Computed values

| Compound | System | Functional | Remark | Result |
|---|---|---|---|---|
| polar Pca2₁ phase of HfO2 with 6.25 cat.% Ba and 6.25 cat.% W | mechanically free, single SQS configuration Hf28Ba2W2O64, uniform polarization flip, spacer layers turn polar and polar layers turn into spacers | HSE06 on r2SCAN+rVV10 geometries | another path to the same state is lower | calculated electronic band gap (at the transition state) 4.08 eV |
| bixbyite Y2O3 | Y-site Fe, charge -1, spin 2, on the Y site with 6 O at a mean 2.28 Å, about Ci symmetry, nucleus: Fe with 6 O at 2.22 to 2.31 Å, part of the defect and with the most spin | r2SCAN on HSE06 geometries | - | spin-up minus spin-down electron count in the atom's Voronoi cell 3.717 electrons |